Computed values

Within r2SCAN meta-GGA, BaSb<sub>2</sub>O<sub>4</sub> (#4) is found to have a volume of 22.6 Å³ per atom. MnFeCu intermetallic (#129) was studied in r2SCAN meta-GGA, where its volume equals 12.7 Å³ per atom.